Calculated properties

chalcopyrite AgGaTe$_{2}$, +1.2% shear strain between [100] and [001] | DFT (r2SCAN) | softest optical mode frequency at q = 0 (negative if unstable): 30.31 cm⁻¹